{"compound": "Sc6CuTeSe", "space_group": "No. 190", "method": "DFT (LDA)", "calculated band gap [eV]": 0.00}
{"compound": "Mg2NiGaO6", "space_group": "No. 146", "method": "optB86b-vdW", "calculated band gap [eV]": 0.00}